Formula; Symmetry; System; Method; Remark; Result
interstitial H in non-crystalline In-Al oxide of metal ratio In:Al = 2:1; -; Fermi level at the conduction band minimum (CBM), statistics over 12 possible electron trap sites; HSE06 (relaxed in HSE06); "a learned potential made the glass; not checked against measurements"; percentage of sites whose stable charge state is +1 100 %
the reaction CH3CH2OH* → CH3CHOH* + H* on Ru(0001) precovered with 1.3 dmbd per nm²; -; 1.59 nm² cell, dmbd: 2,3-dimethylbutadiene; harmonic transition-state theory on RPBE//rev-vdW-DF2; -; log10(k_rev/s⁻¹) at 300 °C, per site at unit coverages 7.5
Si(100)(2×1) with 0.5 ML OH and 0.5 ML H paired on each dimer, with OH confined to one side of the row; -; "C atom (in C4H12O4Ti; bonded to 3 H and O; C-O 1.42 Å) of reacted Ti(OMe)4 (turned into C4H13O5Ti (with OH from the slab, on Si)), areal coverage of 0.85 per square nanometer"; PBEsol ΔSCF on r²SCAN+rVV10 geometries; "its lab check passed, but had no case like this; the surface is metastable, as it has a lower form; other products may be lower"; BE(C 1s) relative to E_vac of the surface prior to adsorption (single-line experimental calibration) 290.59 eV
a-InZnO (In:Zn = 1:5); -; "Zn atom (neighbours O at 1.89 and 1.98 Å; H at 1.66 and 1.80 Å; nearest metal Zn at 2.72 Å; 1.66 Å from the defect) at an O vacancy holding two H (charge 0; as two H on metals; the missing O was bonded to 4 Zn; nearest metals Zn at 1.7 Å, Zn at 2.0 Å, Zn at 2.1 Å, Zn at 2.6 Å and In at 3.1 Å)"; HSE06 on r²SCAN geometries; "such values missed their lab check; a learned potential made the glass"; "zinc-67 quadrupolar coupling C_Q -27.9 MHz; quadrupolar asymmetry parameter ηQ 0.86"
α-In2Se3-prototype In2S3 bilayer (top layer fourfold side up, bottom layer fourfold side down) sliding from AbBcA BaCcB to AbBcA CbAaC; -; biaxial strain of -4%, stacking sequence read from the bottom up, capital letters denote anions; r²SCAN+rVV10; "not checked against measurements; a layer's own planes slip at some shifts, so it may keep its form only by symmetry"; "in-plane lattice parameter a constrained to the monolayer value with the stated strain applied 3.713 Å; change in the electrostatic potential rise from the vacuum below to the vacuum above -6.4 mV; out-of-plane 2D switchable polarisation (magnitude of ΔPz/2) 0.028 pC/m; interlayer E_bind 16.50 meV/Å²; maximum interlayer shear stress 309 MPa"
RuSi; Pm-3m; Sc migration by the vacancy mechanism, on Ru's site, paired with a vacancy of Ru, rich limits set by the pure elements or spontaneous vacancies, ignoring other compounds; r²SCAN; "this method missed its lab check; may not be converged with the cell's size; an upper bound; diffusion in real samples may be far faster"; "Ru-rich activation energy for diffusion via equilibrium vacancies 4.06 eV; Si-rich activation energy for diffusion via equilibrium vacancies 3.79 eV"
Ga1 In1 O4 Zn1; P2/m; complex formed by In-site Sn and O-site N, with cation ordering, the In site having 6 O at 2.19 Å on average and the O site 1 Ga + 3 In at 2.15 Å on average, spin moment 1 μB at charge +3 and 2 μB at charge +2, metastable form taken at charge +2; HISS; "it has rearranged away from the named sites; one charge is never the lowest (negative U); the pair isn't bound at some charges; one vibration describes it poorly; such barriers missed their lab check, and real ones can be far lower"; classical activation energy for hole capture at charge +2, from the CC diagram 1.17 eV
(0001)-oriented wurtzite AlN between short-circuited (110)-oriented RuAl electrodes; -; 8 cation planes thick, CsCl-type RuAl strained to fit the film, abrupt single-domain model, polarized from bottom to top, with one N moved from the film's outermost layer into the electrode at the bottom interface, one per 83 Å², neutral cell, planes counted from the interface that the polarization points away from; r²SCAN+rVV10; "not checked against measurements; the electrode is strained by up to 6.2%"; "g(EF) for cation layer 1 0.013 per eV per cation; g(EF) for cation layer 2 0.00093 per eV per cation; g(EF) for cation layer 3 9.7e-05 per eV per cation; g(EF) for cation layer 4 1.7e-05 per eV per cation; g(EF) for cation layer 5 6.3e-05 per eV per cation; g(EF) for cation layer 6 0.00050 per eV per cation"
CH3CHOH adsorbed on Mo(110) precovered with 10.7 CO per nm²; -; 1.12 nm² cell; RPBE//rev-vdW-DF2; "the same calculation in rev-vdW-DF2 missed its lab check on clean surfaces; includes a transfer of charge that depends on the cell, and is probably overstated"; formation energy referenced to gas-phase CH4, H2O and H2 2.73 eV
GaN:As (P63mc, [As] = 1.2×10²¹ cm⁻³, 2.78% of N sites); -; periodically doped with neutral impurities, r2SCAN cell parameters from before doping, excluding SOC; HSE06 on r²SCAN geometries; not checked against measurements; "ratio of free-carrier concentration in the host bands to dopant concentration 0.00; calculated host bandgap before doping 3.199 eV; calculated eigenvalue gap between occupied and empty bands of the doped system on the k-mesh used 2.625 eV"
bare Ir(111); -; "N atom (bonded to 2 C and Al, and to Ir of the surface; one of 2 alike) of intact adsorbed Al(NMe2)3, coverage 0.98 per nm²"; r²SCAN ΔSCF on r²SCAN+rVV10 geometries; not checked against measurements; "core-level N 1s binding-energy shift (relative to N bonded to 2 C and Al in gaseous Al(NMe2)3, after adding the adsorbate-free surface's work function) 0.40 eV; initial-state part of the N 1s shift (relative to N bonded to 2 C and Al in gaseous Al(NMe2)3, after adding the adsorbate-free surface's work function) 3.11 eV; final-state (screening) part of the N 1s shift (relative to N bonded to 2 C and Al in gaseous Al(NMe2)3, after adding the adsorbate-free surface's work function) -2.71 eV"
polar Pca2₁ phase of Hf0.5Zr0.5O2 with 3.12 cat.% Y and F on 1.56% of anion sites; -; stress-free, Zr16Hf15YO63F SQS supercell, one configuration; r²SCAN+rVV10; not checked against measurements; calculated E_gap (counting any defect levels) 4.6 eV
stibnite Sb2S3; -; Sb-site Ge, 4c site, 5 sulfur neighbours, average distance 2.70 Å, chemical potentials fixed at the pure-element values; r²SCAN+rVV10 with HSE06 band edges; not checked against measurements; "midgap formation energy 0.34 eV; preferred defect charge q with the electron chemical potential at mid-gap -1 e"
N2 O1 Si2; -; Si primary knock-on atom (PKA), sinoite-type, a > b > c, 3 N + 1 O coordinated site, 200 atoms, T = 0 K, PKA direction [-0.25 0.69 1], 46° off the closest bond, passing 0.5 Å from the O atom 3.3 Å ahead; r²SCAN molecular dynamics; "this method missed its lab check in oxides; from the kinematics of one head-on collision with a free atom"; "lowest H ion impact energy that can deliver the threshold recoil for any residual damage 335 eV; lowest He ion impact energy that can deliver the threshold recoil for any residual damage 103 eV; lowest B ion impact energy that can deliver the threshold recoil for any residual damage 55.8 eV; lowest F ion impact energy that can deliver the threshold recoil for any residual damage 46.5 eV; lowest Ar ion impact energy that can deliver the threshold recoil for any residual damage 46.2 eV; lowest As ion impact energy that can deliver the threshold recoil for any residual damage 56.5 eV"
Pd substituting for one Si atom at a depth of 5.1 Å in Si-terminated PtSi(011); -; unit cell with b < a < c; RPBE on rescaled rev-vdW-DF2 geometries; the same calculation in rev-vdW-DF2 missed its lab check on pure metals; substitution energy of Pd for Si relative to bulk Pd and bulk Si 0.90 eV
Sn at a Cu site of the [001] Σ5 (310) symmetric tilt grain boundary in θ-CuAl2; -; most favorable segregation site, 1 solute per 0.91 nm²; r²SCAN; -; "d_min(Sn-Cu) at the Sn solute 2.43 Å; d_min(Sn-Al) at the Sn solute 2.68 Å; Bader charge of solute Sn -1.01 e; Voronoi atomic volume of segregated Sn 16.9 Å^3"
gaseous NbCl5(CO); -; name: carbonylpentachloroniobium; binary-encounter-Bethe (BEB) theory on G0W0 levels//ωB97X-D3(BJ); not checked against measurements; "total ionization cross section at an incident electron energy of 100 eV 23.4 Å²; total ionization cross section at an incident electron energy of 200 eV 18.3 Å²; total ionization cross section at an incident electron energy of 500 eV 10.6 Å²; total ionization cross section at an incident electron energy of 1000 eV 6.41 Å²"
Co; Fm-3m; atomic hydrogen adsorbed on the (111) surface, unreconstructed vicinal (332), close-packed B-type steps (triangular microfacet), terrace width 11.3 Å, one H per 7.3 Å of step length, H at a step site bound to 2 step-edge and 1 step-foot Co; GGA-PBEsol; -; "Δz above the unrelaxed step-edge atoms -0.24 Å; lateral distance from the unrelaxed step edge (positive towards the lower terrace) 1.09 Å; d_min(H-Co) 1.72 Å"
ZrO2 (amorphous); -; reaction Zr-O + CH3OH → Zr-OCH3 + H-O of one molecule with one Zr-O bond, d(Zr–O) = 2.18 Å, bond selected for a low-lying product, attacked Zr 6-fold coordinated by O, leaving O 4-fold coordinated by Zr, angles 100°, 103°, 106° to the bond; rev-vdW-DF2 on r²SCAN+rVV10 geometries; "barely checked against measurements; a learned potential made the glass; other bonds change too; probably about 0.2 eV too low, to judge by coupled cluster on molecules; the search is unsure in glasses with a metal; the attacked bond doesn't fully break"; "ETS (vs. free gas + empty glass) 1.88 eV; barrier height from the molecule's lowest-energy configuration adjacent to the bond 1.39 eV"
monoclinic (P21/c) ZrO2 with Y on 12.5% of the cation sites and W on 6.25% of the cation sites; -; stress-free, one quasi-random Zr26Y4W2O64 cell; GGA-PBEsol; not checked against measurements; ΔE vs. Pca2_1 -46.2 meV per formula unit
fivefold site of ScF3(100); -; reaction Sc* + 3 F* + 2 NMe3(g) → Sc vacancy + ScF3(NMe3)2(g) at a top Sc atom (originally bonded to 5 F), lateral cell area of 1.62 nm²; RPBE//r²SCAN+rVV10; "not checked against measurements; includes a rearrangement of the surface; the vacancy's form may be peculiar to r2SCAN+rVV10"; overall reaction energy per removed atom 2.79 eV
gaseous Zn(MeCp)2; -; name: bis(methylcyclopentadienyl)zinc; binary-encounter-Bethe (BEB) theory on G0W0 levels//ωB97X-D3(BJ); not checked against measurements; incident electron energy at maximum ionization cross section 74 eV
clean W(110); -; N atom (bonded to 3 C, and to W of the surface) of intact adsorbed NEt3, areal coverage of 0.88 per square nanometer; RPBE ΔSCF on r²SCAN+rVV10 geometries; its lab check passed, but had no case like this; N 1s BE (vs. EF, one-point calibration to experiment) 400.07 eV
interstitial hydrogen close to the interface between HfO2 and GaN(0001); -; N-face (000-1) GaN against a-HfO2, interface 2, 4.6 Å into the amorphous side, neighbours 1 O (charge +1) or 3 Hf (charge -1); HSE; "one site in one model; a metastable level; the H stays a proton, with its electrons on the stack's own atoms; this method missed its lab check; includes rebonding"; configuration-coordinate difference ΔQ between the 0 and -1 charge states 7.0 amu^½ Å
Si0.5Ge0.5(100)-(2×1), with one F on each dimer atom; -; etch step (*Ge)(*GeF)(*Si)SiF + H(g) → (*Ge)(*GeF)SiHF + *Si• (H• breaking the Si-Si back bond), at a site with one Si that starts bonded to F at 1.59, Si at 2.35, Ge at 2.39 and Ge at 2.47 Å, whose 2.35 Å bond breaks, 1.22 nm² cell; r²SCAN+rVV10; one random arrangement of the alloy; change in the slab's outward dipole per simulation cell from the unreacted surface to the products before desorption 0.11 e Å
single interstitial Rh atom in a-Ta3N5; -; q = +1, midgap Fermi level, mean over the most stable site in each supercell; r²SCAN; "not checked against measurements; a learned potential made the glass"; "E_sol vs. bulk Rh -0.19 eV; solution energy (atomic Rh reference) -5.60 eV"
gaseous AlCl(OSiMe3); -; name: chloro(trimethylsiloxo)aluminium; G0W0@ωB97X-D3(BJ)//ωB97X-D3(BJ); not checked against measurements; "negative of the energy of occupied level 7 relative to vacuum, counted from the highest, degenerate levels grouped 14.1 eV; negative of the energy of occupied level 8 relative to vacuum, counted from the highest, degenerate levels grouped 14.3 eV; negative of the energy of occupied level 9 relative to vacuum, counted from the highest, degenerate levels grouped 14.5 eV; negative of the energy of occupied level 10 relative to vacuum, counted from the highest, degenerate levels grouped 14.8 eV; negative of the energy of occupied level 11 relative to vacuum, counted from the highest, degenerate levels grouped 17.1 eV; negative of the energy of occupied level 12 relative to vacuum, counted from the highest, degenerate levels grouped 22.1 eV"
amorphous In-Ga-Zn-O (In:Ga:Zn = 2:3:1); -; "O atom (bonded to 1 In and 2 Ga; to 1 In and 3 Ga without the defect; 2.94 Å from the defect) at an O vacancy holding one H (charge +1; as H on metal; the missing O was bonded to 1 In, 1 Ga and 1 Zn; nearest metals In at 1.7 Å, Zn at 2.1 Å, Ga at 2.4 Å, In at 3.2 Å and In at 3.4 Å)"; r²SCAN; "such values missed their lab check; a learned potential made the glass; includes a lasting rearrangement of the glass"; "¹⁷O quadrupole coupling C_Q (eQV_zz/h) 5.43 MHz; quadrupolar asymmetry parameter ηQ 0.34"
NH3* + I* -> NH2* + HI* step on the Al-terminated Ni2Al3(10-11) slab; -; -; rev-vdW-DF2; not checked against measurements; ΔEr (each adsorbed species calculated separately) 1.27 eV
gallium vacancy near the heterointerface of pseudomorphic Al0.25Ga0.75N grown on GaN(0001); -; in GaN, 4.2 Å from interface 2 (GaN (000-1), N face, against Al0.25Ga0.75N), 4 N neighbours; HSE; "one site in one model; the defect moves or rebonds away from this site; includes a wider rearrangement of the stack; this method missed its lab check; includes rebonding"; configuration-coordinate difference ΔQ between the +3 and 0 charge states 11.7 amu^½ Å
the intermediate in the aqueous cleavage of the Si-O bond of Si(CH3)2(OH)-OSiH3 (a cluster model of a low-k organosilicate) by OH⁻ with N(CH3)4⁺; -; "3 further explicit waters, etchant at 1 mol/L, its parts already together, associative path; at this point: adduct"; B3LYP-D4/C-PCM; -; Si-O bond distance (bond to the leaving group) 1.918 Å
substitutional Ti on the Mo site next to Te vacancy in freestanding 2H-MoTe2 monolayer; -; -; HSE; such values missed their lab check; "(0/-) CTL above the VBM 0.79 eV; (0/-) CTL below the CBM 0.78 eV; (-/2-) CTL below the CBM 0.18 eV"